| crystal | case | theory | remark | result |
|---|---|---|---|---|
| one absorbed water molecule (undissociated or split into a hydroxyl pair) in an amorphous oxide with cation ratio In:Ga:Zn = 1:1:2 | Fermi level at the conduction band minimum, against water vapour | DD-PBE0 | a learned potential made the glass; not checked against measurements, and a related check on crystals missed; without dispersion | standard deviation over sites beside voids of the formation energy (charge 0, as two hydroxyls) 0.32 eV; standard deviation over sites beside voids of the formation energy (charge 0, as a whole molecule) 0.30 eV |
| interstitial O2 in amorphous InGaZnO_x (In:Ga:Zn = 5:1:6) | Fermi level at the CBM, referenced to gas-phase O2 | HSE | a learned potential made the glass; not checked against measurements, and a related check on crystals missed; without dispersion | site-to-site spread (1σ) in formation energy next to voids for charge state 0 0.25 eV; site-to-site spread (1σ) in formation energy next to voids for charge state -1 0.24 eV; site-to-site spread (1σ) in formation energy next to voids for charge state -2 0.26 eV |
| interstitial N2 in amorphous InGaZnO_x (In:Ga:Zn = 4:2:3) | Fermi level at the CBM, referenced to gas-phase N2 | r²SCAN | a learned potential made the glass; not checked against measurements; without dispersion | site-to-site spread (1σ) in formation energy next to voids for charge state 0 0.38 eV |
| an interstitial O2 molecule in amorphous In-Zn oxide (In:Zn = 5:1) | Fermi level at the conduction band minimum, against O2 gas | DD-PBE0 | a learned potential made the glass; not checked against measurements, and a related check on crystals missed; without dispersion | site-to-site spread (1σ) in formation energy next to voids for charge state 0 0.27 eV; site-to-site spread (1σ) in formation energy next to voids for charge state -1 0.37 eV; site-to-site spread (1σ) in formation energy next to voids for charge state -2 0.39 eV |
| one added water molecule (whole or as two hydroxyls) in amorphous In-Zn oxide (In:Zn = 1:2) | Fermi level at the conduction band minimum, against water vapour | DD-PBE0 | a learned potential made the glass; not checked against measurements, and a related check on crystals missed; without dispersion | standard deviation over sites beside voids of the formation energy (charge 0, as two hydroxyls) 0.35 eV; standard deviation over sites beside voids of the formation energy (charge 0, as a whole molecule) 0.27 eV |
| interstitial O2 in amorphous InGaZnO_x (In:Ga:Zn = 1:3:2) | Fermi level at the CBM, referenced to gas-phase O2 | HSE | a learned potential made the glass; not checked against measurements, and a related check on crystals missed; without dispersion | site-to-site spread (1σ) in formation energy next to voids for charge state 0 0.30 eV; site-to-site spread (1σ) in formation energy next to voids for charge state -1 0.25 eV; site-to-site spread (1σ) in formation energy next to voids for charge state -2 0.38 eV |
| interstitial O2 in amorphous InGaZnO_x (In:Ga:Zn = 3:2:1) | Fermi level at the CBM, referenced to gas-phase O2 | HSE06 (relaxed in HSE06) | a learned potential made the glass; not checked against measurements, and a related check on crystals missed; without dispersion | site-to-site spread (1σ) in formation energy next to voids for charge state 0 0.39 eV; site-to-site spread (1σ) in formation energy next to voids for charge state -1 0.27 eV; site-to-site spread (1σ) in formation energy next to voids for charge state -2 0.29 eV |
| interstitial H2 in amorphous In-Ga-O (In:Ga = 1:2) | Fermi level at the CBM, referenced to gas-phase H2 | HSE | a learned potential made the glass; not checked against measurements | spread (1σ) in formation energy over sites adjacent to voids for H2 that stays intact at charge 0 0.12 eV |